{"compound": "orthorhombic BaO₆SrTi₂", "space_group": "Amm2, No. 38", "system": "N_{O} defect (site 3 of 3), 16.7% N", "method": "PBE0", "remark": "doubtful: the step to a band edge, which was taken from another method's bands, may not hold here", "calculated highest occupied to lowest unoccupied eigenvalue gap [eV]": 0.000}
{"compound": "Mn3Ge", "space_group": "Pm-3m", "experimental value": "Mn3Ge (D0_22, I4/mmm): saturation moment per atom = 0.23 μB (298 K, composition Mn3.4Ge)", "method": "DFT (LDA)", "total magnetic moment per atom [μB/atom]": 1.31}